Computed values

[PBEsol on HSE06 geometries] α-alumina (R-3c), Rh substitutional on Al (Rh_Al), charge -2, spin 1, about C3 symmetry, nucleus: Al with 6 O at 1.81 to 2.08 Å, 2.75 Å from the atom with the most spin, mean of 3 alike: ²⁷Al quadrupolar coupling constant = -3.01 MHz, site spin magnetisation (Voronoi-cell integration) = -0.001 electrons
[hybrid DFT (HSE06)] wurtzite AlN (P63mc), Ag on Al's site, charge 0, spin 1, about C1 symmetry, nucleus: Al with 4 N at 1.87 to 1.89 Å, 1.87 Å from the atom with the most spin, the lower in axial coupling's size of 2 such: ²⁷Al quadrupolar coupling constant = -2.72 MHz, asymmetry parameter η = 0.24, site spin magnetisation (Voronoi-cell integration) = -0.001 electrons, PAW-sphere s spin population of the atom = -0.002 electrons, spin-up minus spin-down p occupation in the atom's PAW sphere = -0.003 electrons, d-orbital spin population in the atom's PAW sphere = 0.003 electrons